Calculated properties

Within r²SCAN, intermetallic Nb2PtAl3 in R-3m is found to have a c33 of 371.2 GPa, a c44 of 118.0 GPa, a Poisson's ratio from the Hill-averaged bulk and shear moduli of 0.233, a polycrystalline longitudinal sound velocity of 6.424 km/s, an aggregate shear-wave velocity VS of 3.789 km/s and a Debye temperature ΘD from the average sound velocity of 499.6 K.